Task: estimate the PET-MAD-S 1.6 (machine-learned potential) result for CdS (P63/mmc) (at 3 GPa).
Answer: enthalpy relative to the wurtzite structure 28.86 meV/atom

Task: estimate the BLYP+SOC result for Al1 Sb1 (pressure: 0.5 GPa) (remark: doubtful: it includes the strain energy of another functional's geometry).
Answer: enthalpy relative to the wurtzite structure -11.00 meV/atom

Task: estimate the MACE-MPA-0 (machine-learned potential) result for zinc blende MgTe (pressure: 3 GPa).
Answer: enthalpy relative to the wurtzite structure -0.670 meV/atom